First-principles data

formula & space group & system & method & remark & work function φ [eV] \\
\hline
dicopper tin trisulfide & Cc & (010) facet, 5.7 Å film & LDA & doubtful & 5.07 \\